{"formula": "BaSr2Ca15", "sg": "C2/m, #12", "xc": "PBE", "ΔEf [eV per atom]": 0.02}